DFT results

a free-standing (112) film of 10 cation layers cut from tetragonal (P42/nmc) Hf0.5Zr0.5O2, indexed on a 3.6 × 3.6 × 5.2 Å cell, Hf and Zr in alternate planes, bare; one-shot HSE06 on r2SCAN+rVV10 orbitals and geometries (remark: not checked against measurements; it may have no barrier to the lower form; only metastable; the k-mesh can miss a band edge); electron affinity measured from the bulk E$_{C}$ to the mean of the two surface vacuum levels 1.88 eV
amorphous Ga-Zn-O with Ga:Zn = 5:1, H atom (neighbours Ga at 1.62 Å (which has 3 O), Zn at 1.79 Å (3 O); nearest O at 2.58 and 2.61 Å) at an O vacancy holding one H (charge 0; as H on metal; the missing O was bonded to 2 Ga and 1 Zn; nearest metals Ga at 1.8 Å, Ga at 2.0 Å, Zn at 2.4 Å, Ga at 3.1 Å and Ga at 3.1 Å); HSE06 on r2SCAN geometries (remark: not checked against measurements; a learned potential made the glass; this form is never the stable one in HSE06); Fermi contact term of the ¹H hyperfine interaction 5.1 MHz; A$_{min}$(¹H) (hyperfine principal value of smallest magnitude) 2.8 MHz; principal ¹H hyperfine coupling constant of intermediate magnitude 3.5 MHz; ¹H hyperfine coupling tensor principal component (largest in magnitude) 9.1 MHz
bare Cu(111) versus methylated amorphous SiO$_{2}$ (SiOCH model) with 2.8 Si-CH$_{3}$ per nm² and 1.4 OH per nm², initial uptake of bis(ethylcyclopentadienyl)ruthenium after the inhibitor (tert-butyl)(dimethylamino)dimethylsilane (100 Pa; a layer with a one-molecule gap in each cell wherever it stays, which leaves SiOCH with none), precursor gas at 10 Pa; transition-state theory on optB88-vdW//r2SCAN+rVV10 (no better than guessing on published processes) (remark: r2SCAN+rVV10 missed its lab check on sticking probabilities; first steps on ideal surfaces, not a film's selectivity; one patch of a glass that a learned potential made; the limits are for a further step that takes 1 s or no time; the slab may have a lower form; this approach missed its lab check on selectivity; uptake on Cu(111) may be too high; uptake on SiOCH may be too high); lower limit of log10 of the uptake-rate ratio Cu(111)/SiOCH at 150 °C 9.4; lower limit of log10 of the uptake-rate ratio Cu(111)/SiOCH at 250 °C 9.8; lower limit of log10 of the uptake-rate ratio Cu(111)/SiOCH at 350 °C 7.6; upper end of the range of log10(rate on Cu(111) / rate on SiOCH) for uptake at 150 °C 18.1; upper end of the range of log10(rate on Cu(111) / rate on SiOCH) for uptake at 250 °C 13.2; upper end of the range of log10(rate on Cu(111) / rate on SiOCH) for uptake at 350 °C 10.4
O at the Σ17 (530)[001] symmetric tilt grain boundary in bcc Mo, interstitial, 3.46 solute atoms per nm²; r2SCAN + Landauer transport (remark: this method missed its lab check on pure metals' clean boundaries; the solute changed the boundary's structure; may not be converged); impurity-induced excess boundary resistance (resistance × area) 0.219 fΩ m²; RA product 1.08 fΩ m²; mean electron reflectivity 56.4 %; conductance per area from the Landauer formula 0.5224 ×10¹⁵ S/m²
non-crystalline SiO$_{2}$ with 4.1 surface OH groups per square nanometer, reaction O-H* + Ir(acac)3 → O-Ir(acac)2* + Hacac (Ir(acac)3 = tris(acetylacetonato)iridium) at a full inhibitor layer of (dimethylamino)trimethylsilane (bound by SiMe3(NMe2) + H* → SiC3H9* + C2H7N; 2.8 per nm²), less one molecule per cell,, 1.45 nm² periodic slab, gas held at 10 Pa; transition-state theory on ωB97M-V//r2SCAN+rVV10 (remark: not checked against measurements; from a constrained structure, not a true saddle; one patch of a glass that a learned potential made; the slab has a lower form; the top may be a constrained point on the way into the layer; with estimated vibrations); Arrhenius parameter E$_{a}$ for the rate constant from the adsorbed state at 250 °C 1.77 eV; log k (base 10, k in s⁻¹) for the surface reaction from the adsorbed state at 250 °C -6.5; log k$_{b}$ (base 10, backward reaction, s⁻¹) at 250 °C 5.0; base-10 logarithm of the reactive sticking coefficient, 250 °C -17.6
amorphous InGaZnO4 (cooled at 270 K/ps), In atom (bonded to 4 O; 3.04 Å from the defect) at interstitial H (charge +1; as a hydroxyl; nearest metals Ga at 2.6 Å, Zn at 2.7 Å, In at 2.7 Å, In at 3.0 Å and In at 3.0 Å); HSE06 on r2SCAN geometries (remark: such values missed their lab check, which had only other elements; a learned potential made the glass; includes a lasting rearrangement of the glass; the sign means little, as η is near 1); ¹¹⁵In NMR quadrupolar coupling parameter C_Q 138 MHz
Pca2₁ ZrO$_{2}$ with 6.25% Si on the cation sites, on a (111) polar-phase template at -1% epitaxial strain, in its own energetically favored orientation, one Zr$_{30}$Si$_{2}$O$_{64}$ quasirandom configuration; r2SCAN+rVV10; mean Bader charge on Si atoms 3.31 e; mean Bader charge on Zr atoms 2.69 e; mean Bader charge on O atoms -1.36 e
pair of neutral H and Zr atoms in vacuum, ΔE = E$_{pair}$ − ΣE_atom, lowest electronic state identified; scalar-relativistic r2SCAN (remark: not checked against measurements; r2SCAN's free Zr atom has a configuration that isn't the lowest in CCSD(T)); interatomic potential energy U(r) at r = 0.9 Å 14.44 eV; interatomic potential energy U(r) at r = 1 Å 8.574 eV; interatomic potential energy U(r) at r = 1.1 Å 4.703 eV; interatomic potential energy U(r) at r = 1.2 Å 2.068 eV; interatomic potential energy U(r) at r = 1.3 Å 0.237 eV; interatomic potential energy U(r) at r = 1.4 Å -1.001 eV
gaseous Si(NH2)⁻, anion of: amidosilicon; ωB97M-V//ωB97X-D3(BJ) (remark: a ground state's spin is unsure; the ion is at best metastable); 2S+1 (ground state) 3
ZrO$_{2}$($\bar{1}$11) (monoclinic, clean surface), surface Zr atom (bonded to 6 O, and to F of the adsorbate; 1.4 Å below the adsorbate-free surface's top heavy atom) beside intact adsorbed hexafluoroacetylacetone (enol), adsorption density 0.75 nm⁻²; r2SCAN+rVV10 (remark: at best metastable, as a reacted form is lower); smallest bond length d(Zr–O) 2.05 Å; longest Zr–O bond 2.15 Å; Zr–F bond length to the adsorbate 2.47 Å
reaction 4 Zn(C2H5)2(g) + RuCl4(g) → Ru(s) + 4 Zn(C2H5)Cl(g) + 4 C2H4(g) + 2 H2(g); ωB97M(2) with measured sublimation enthalpies (remark: the same calculation in ωB97M-V missed its lab check); heat of reaction at 298 K (ΔH) -3.52 eV
MnP-type NiSi(010) / C11b MoSi2(110) junction, listed bottom to top, common cell with 5:8 surface unit cells, peak strain 2.4%, successive crystals' close-packed directions rotated 2°; LAK + Landauer transport (remark: the same calculation in r2SCAN missed its lab check on sharp joins of pure metals; an idealized interface; sensitive to the cell, as the crystal has few channels; a lower structure may exist); RA product 15.5 fΩ m²; mean electron reflectivity (incidence from the lower NiSi) 91.4 %; average reflection probability of electrons arriving from the overlying MoSi$_{2}$ 55.1 %; conductance per area from the Landauer formula 0.04733 ×10¹⁵ S/m²
amorphous In-Ga-Zn oxide (In:Ga:Zn = 3:1:2), O atom (bonded to 2 In and 1 Ga; 2.07 Å from the defect) at interstitial H (charge -1; as a hydroxyl; nearest metals Ga at 2.4 Å, In at 2.6 Å, Zn at 2.7 Å, In at 2.7 Å and In at 2.9 Å); LAK on r2SCAN geometries (remark: such values missed their lab check; a learned potential made the glass; metals trap two of the electrons, and in HSE06 such forms are almost never as stable as charge +1; includes a lasting rearrangement of the glass); ¹⁷O quadrupolar coupling constant C_Q 4.59 MHz
Mg-Tl compound Mg$_{5}$Tl$_{2}$ (space group Ibam, #72), structure optimized with r2SCAN, axes chosen so that b > a > c; PBEsol + Boltzmann transport with a constant relaxation time (remark: the same calculation in r2SCAN missed its lab check on Hall coefficients for a constant mean free path); ordinary Hall coefficient R$_{0}$ at 295 K in a weak field parallel to a (negative for electron-like carriers) -1.73 ×10⁻¹⁰ m³/C; normal Hall coefficient at 295 K (low field along b, negative for n-type conduction) -1.54 ×10⁻¹⁰ m³/C; low-field ordinary Hall coeff. (295 K, B ∥ c, n-type negative) -0.081 ×10⁻¹⁰ m³/C; directionally averaged low-field Hall coefficient R$_{0}$ at T = 295 K -1.12 ×10⁻¹⁰ m³/C
HfO$_{2}$($\bar{1}$11) (monoclinic, clean surface), C atom (bonded to 2 H, C and Ga; C-C 1.53 Å, C-Ga 1.98 Å) of intact adsorbed GaEt3, adsorption density 0.76 nm⁻²; HSE06 ΔSCF on r2SCAN+rVV10 geometries (remark: not checked against measurements); core-level C 1s binding-energy shift (relative to C bonded to 2 H, C and Ga in gaseous GaEt3) -1.18 eV
thermal ALD of PtSi on Si-terminated PtSi(011) (axes b < a < c) from Pt(CH3)2(cod), then Si3H8, doses: 10 Pa for 2 s then 100 Pa for 10 s, with 5 s purges, cod: 1,5-cyclooctadiene; a mean-field microkinetic model on RPBE//rev-vdW-DF2 (worse than guessing on published processes) (remark: this model missed its lab check; growth from the precursor alone may be false; the model has no sink for the precursor's carbon, so any that stays limits growth; saturation is unsure, as dense layers rebuild the surface; no growth of PtSi, with solid SiC favoured; that may be false, as this functional puts deposition too far uphill); net areal density of Pt atoms added per cycle at 100 °C 0.00 atoms/nm²; net areal density of Si atoms added per cycle at 100 °C 0.00 atoms/nm²
sapphire (alumina), $\mathrm{Rh_{i}}$, M$_{tot}$ = 0 μ_B at q = -1, M$_{tot}$ = 1 μ_B at q = -2; r2SCAN (remark: the same atoms are lower as another defect; this method missed its lab check); trap level E$_{t}$ − E$_{v}$ (-1/-2) 6.79 eV; trap depth E$_{c}$ − E$_{t}$ (-1/-2) 0.36 eV
model native oxide of W: a-WO$_{3}$, 4.1 OH nm⁻², MoOF4 adsorbed, 1.46 nm² supercell; transition-state theory on rev-vdW-DF2//r2SCAN+rVV10 (remark: not checked against measurements; one patch of a glass that a learned potential made); E$_{a}$(molecular desorption, 250 °C) in the Arrhenius rate law 0.67 eV; common logarithm of k$_{des}$ in s⁻¹ for the molecularly adsorbed species leaving intact at 150 °C 9.0; common logarithm of k$_{des}$ in s⁻¹ for the molecularly adsorbed species leaving intact at 250 °C 10.6; common logarithm of k$_{des}$ in s⁻¹ for the molecularly adsorbed species leaving intact at 350 °C 11.6; common logarithm of k$_{des}$ in s⁻¹ for the molecularly adsorbed species leaving intact at 450 °C 12.3
pair of neutral Ba and Hg atoms in vacuum, ΔE = E$_{pair}$ − ΣE_atom, lowest electronic state identified; scalar-relativistic ωB97M-V (remark: not checked against measurements); interatomic potential energy U(r) at r = 0.9 Å 584.6 eV; interatomic potential energy U(r) at r = 1 Å 369.1 eV; interatomic potential energy U(r) at r = 1.1 Å 236.2 eV; interatomic potential energy U(r) at r = 1.2 Å 154.0 eV; interatomic potential energy U(r) at r = 1.3 Å 102.5 eV; interatomic potential energy U(r) at r = 1.4 Å 69.32 eV
amorphous phase of In-Ga-Zn-O with 3:1:1 cation stoichiometry, H atom (neighbours Ga at 1.67 Å (which has 4 O), In at 2.06 Å (5 O); nearest O at 2.52 and 2.64 Å) at an O vacancy holding one H (charge +1; as H on metal; the missing O was bonded to 3 In and 1 Ga; nearest metals Ga at 1.7 Å, In at 2.3 Å, In at 2.6 Å, In at 2.7 Å and In at 3.3 Å); HSE06 on r2SCAN geometries (remark: such values missed their lab check, which had only other elements; a learned potential made the glass); ²H quadrupole coupling constant C_Q 0.056 MHz; electric-field-gradient (EFG) asymmetry η 0.29
reaction Hacac* → acac* + H* on Ni/Si-terminated NiSi(111), Hacac: acetylacetone (enol), acac: acetylacetonate; rev-vdW-DF2; d$_{TS}$(O-H), breaking bond 1.34 Å; modulus of the imaginary harmonic frequency of the transition structure on a rigid slab 945 1/cm; net Bader charge of the adsorbate at the transition state -1.68 e; ZPE(TS) − ZPE(reactant state) -0.18 eV
bare platinum(111), reaction RuCp2 → C10H9Ru* + H* (by C-H scission; RuCp2 = bis(cyclopentadienyl)ruthenium), 1.07 nm² supercell; r2SCAN+rVV10 (remark: its electronic state is in doubt); Bader partial charge on the reacting C atom in the transition-state structure -0.17 e; Bader partial charge on the reacting H atom in the transition-state structure 0.07 e
3C-SiC (space group F-43m) doped with 3.0×10²¹ cm⁻³ Te occupying 6.25% of the Si sites, periodically doped with neutral impurities, r2SCAN cell parameters from before doping, excluding SOC; HSE06 on r2SCAN geometries (remark: not checked against measurements); n/N$_{D}$ 2; calculated bandgap of the undoped material 2.223 eV
amorphous In-Zn-O with In:Zn = 1:5, O atom (bonded to 4 Zn; 2.66 Å from the defect) at interstitial H (charge -1; as H on metal; nearest metals Zn at 1.7 Å, Zn at 1.7 Å, In at 2.7 Å, In at 3.0 Å and Zn at 3.0 Å); HSE06 on r2SCAN geometries (remark: such values missed their lab check; a learned potential made the glass; usually not the lowest form at this charge); ¹⁷O quadrupolar coupling constant C_Q 3.25 MHz
4H-silicon carbide, $\mathrm{Ga_{Si}}$, 4H, Si(h) site, q = -1; PBEsol (remark: from a small supercell, whose images affect the defect strongly); smallest eigenvalue of the on-site force-constant matrix of Ga 17.6 eV/Å²; on-site force constant of Ga along the intermediate principal axis 18.3 eV/Å²; on-site force constant of Ga along the stiffest direction 18.3 eV/Å²
Si(001)/SiO$_{2}$/HfO$_{2}$ structure with aluminum incorporated in the gate dielectric, Al atom (bonded to 4 O at 1.70 to 1.85 Å; 0.6 Å into the amorphous HfO2 from the SiO2/HfO2 interface nearest the channel's upper face) in a stack; PBEsol ΔSCF on HSE06 geometries (remark: atoms' shifts narrowly missed their lab check; one small model of the interface; a final state kept from drawing electrons into an empty level); E$_{B}$(Al 2p) relative to the Si VBM, calibrated with one experimental line 75.61 eV
gas-phase ion-pair formation e⁻ + InBr3(SMe2) → InBr3⁻ + Me2S⁺ + e⁻; B2GP-PLYP-D3(BJ)//ωB97X-D3(BJ) (remark: not checked against measurements); thermodynamic threshold (T = 0 K) 7.27 eV
(111)-stacked superlattice of perovskite-structured SrTiO$_{3}$ and SrHfO$_{3}$, (m, n) = (1, 3) cation planes, relaxed to stress σ = 0, SG P21/c, pc axes a ≤ b ≤ c, single domain, T = 0 K, const. strain; LDA (remark: not checked against measurements; omits the quantum motion that keeps real SrTiO3 non-polar); min. principal dielectric constant (static) 34.9; median eigenvalue of the static permittivity tensor ε$_{s}$ 41.1; largest principal static dielectric constant 43.5
amorphous Al$_{2}$O$_{3}$/amorphous InGaZn$_{4}$O$_{7}$ heterostructure, Zn atom (bonded to 3 O at 1.93 to 2.00 Å; 0.2 Å into the amorphous InGaZn4O7 from the interface) in a stack; r2SCAN ΔSCF on HSE06 geometries (remark: atoms' shifts narrowly missed their lab check; one small model of the interface); zinc 2p binding energy minus its average over the interior of the amorphous InGaZn$_{4}$O$_{7}$ layer 1.22 eV
aluminum, $\mathrm{V_{Al}}$–$\mathrm{Pt_{Al}}$ complex, ground-state configuration along the migration path; r2SCAN (remark: the same calculation in PBEsol missed its lab check); lowest eigenvalue of the elastic dipole tensor (positive for lattice expansion) -7.1 eV; P$_{2}$, elastic dipole tensor eigenvalue with P$_{1}$ ≤ P$_{2}$ ≤ P$_{3}$ (positive for expansion) -4.7 eV; largest principal value of the elastic dipole tensor (positive for lattice expansion) -4.3 eV
clean (101) facet of anatase-phase TiO$_{2}$, ordered monolayer of the amine C12H27N (R-NH2 → RNH2*, R = dodecyl); BEEF-vdW on rev-vdW-DF2 geometries (remark: this kind of calculation missed its lab check); surface coverage that minimizes the energy per molecule (out of 2.58, 3.45 and 5.17) 2.58 molecules/nm²
Al(hfac)(CH3) adsorbed on Rh(111), hfac: hexafluoroacetylacetonate; rev-vdW-DF2; longest carbon-carbon bond length in the adsorbate 1.53 Å; longest C–F bond in the adsorbed species 1.36 Å